[transition-state theory on rev-vdW-DF2//r2SCAN+rVV10] amorphous WO3 with 4.1 OH per nm² (a model of tungsten's native oxide), reaction Ru(tmm)(CO)3 → Ru(tmm)(CO)2* + CO (Ru(tmm)(CO)3 = tricarbonyl(trimethylenemethane)ruthenium) at a full inhibitor layer of (dimethylamino)trimethylsilane (bound by SiMe3(NMe2) + H* → SiC3H9* + C2H7N; 2.7 per nm²), less one molecule per cell,, 1.46 nm² cell, gas at 10 Pa (remark: not checked against measurements; one patch of a glass that a learned potential made; with estimated vibrations): kB T² d ln k_des/dT for the gaseous product at 250 °C = 0.14 eV, lg(k_des/s⁻¹) for gaseous product desorption, T = 250 °C = 12.7
[transition-state theory on r2SCAN+rVV10] amorphous Ta₂O₅ with 4.7 OH/nm², reaction Mo(cht)(CO)3 → Mo(cht)(CO)2* + CO (Mo(cht)(CO)3 = tricarbonyl(cycloheptatriene)molybdenum), 1.27 nm² cell, gas at 10 Pa (remark: not checked against measurements; one patch of a glass that a learned potential made; other bonds change too; the slab has a lower form): kB T² d ln k_des/dT for the gaseous product at 250 °C = 0.43 eV, log10 A (s⁻¹) for desorption of the gaseous product at 250 °C = 15.4, lg(k_des/s⁻¹) for gaseous product desorption, T = 250 °C = 11.2
[transition-state theory on r2SCAN+rVV10] amorphous SiO2 with 4.1 OH per nm², reaction [C5H9O2]* + Ru(tmm)(CO)3 → [C5H9O2]Ru(tmm)(CO)2* + CO (Ru(tmm)(CO)3 = tricarbonyl(trimethylenemethane)ruthenium) at a full inhibitor layer of pivalic acid (bound by tBuCOOH + OH* → C5H9O2* + H2O; 2.8 per nm²), less one molecule per cell,, 1.45 nm² cell, gas at 10 Pa (remark: not checked against measurements; one patch of a glass that a learned potential made; the slab has a lower form; with estimated vibrations): kB T² d ln k_des/dT for the gaseous product at 250 °C = 0.22 eV, log10 A (s⁻¹) for desorption of the gaseous product at 250 °C = 15.1, lg(k_des/s⁻¹) for gaseous product desorption, T = 250 °C = 13.0
[transition-state theory on HSE06-D3(BJ)//r2SCAN+rVV10] amorphous HfO₂ with 6.7 OH/nm², reaction O-H* + SiMe3(OMe) → O-SiMe3* + MeOH (SiMe3(OMe) = methoxytrimethylsilane), 1.19 nm² cell, gas at 10 Pa (remark: not checked against measurements; one patch of a glass that a learned potential made): kB T² d ln k_des/dT for the gaseous product at 250 °C = 0.55 eV, lg(k_des/s⁻¹) for gaseous product desorption, T = 250 °C = 12.9
[transition-state theory on r2SCAN+rVV10] NH₂/NH-terminated amorphous Si₃N₄ (4.3 NH₂/nm², 4.3 NH/nm²), reaction N-H* + TiI4 → N-TiI3* + HI, 1.16 nm² cell, gas at 10 Pa (remark: not checked against measurements; its edge-sharing tetrahedra may be unusually reactive; one patch of a glass that a learned potential made; other bonds change too; the adsorbed by-product has given its proton to another atom; the slab has a lower form): kB T² d ln k_des/dT for the gaseous product at 250 °C = 0.85 eV, log10 A (s⁻¹) for desorption of the gaseous product at 250 °C = 15.8, lg(k_des/s⁻¹) for gaseous product desorption, T = 250 °C = 7.6
[transition-state theory on HSE06-D3(BJ)//r2SCAN+rVV10] amorphous InGaZnO₄ with 6.9 OH/nm², reaction [C6H6N]* + MoO2Cl2 → Cl* + [C6H6N]MoO2Cl at a full inhibitor layer of aniline (bound by aniline + OH* → C6H6N* + H2O; 4.3 per nm²), 1.16 nm² cell, gas at 10 Pa (remark: not checked against measurements; one patch of a glass that a learned potential made; the slab has a lower form; with estimated vibrations): kB T² d ln k_des/dT for the gaseous product at 400 °C = 0.82 eV, lg(k_des/s⁻¹) for gaseous product desorption, T = 400 °C = 11.8
[transition-state theory on r2SCAN+rVV10] O-terminated TiN(111) with 1 ML O on the sites of the next N layer and H on 1/3 of the O atoms, reaction O-H* + Si(nPr)(OMe)3 → O-Si(nPr)(OMe)2* + MeOH (Si(nPr)(OMe)3 = trimethoxy(propyl)silane), 0.93 nm² cell, gas at 10 Pa (remark: not checked against measurements): kB T² d ln k_des/dT for the gaseous product at 250 °C = 0.50 eV, log10 A (s⁻¹) for desorption of the gaseous product at 250 °C = 15.6, lg(k_des/s⁻¹) for gaseous product desorption, T = 250 °C = 10.7
[transition-state theory on optB88-vdW//r2SCAN+rVV10] amorphous TiO₂ with 4.1 OH/nm², reaction O-H* + Hf(OiPr)4 → O-Hf(OiPr)3* + iPrOH (Hf(OiPr)4 = tetraisopropoxohafnium), 1.46 nm² cell, gas at 10 Pa (remark: not checked against measurements; includes a surface proton's move; one patch of a glass that a learned potential made; the path is probably at a poor site): kB T² d ln k_des/dT for the gaseous product at 250 °C = 0.99 eV, lg(k_des/s⁻¹) for gaseous product desorption, T = 250 °C = 8.3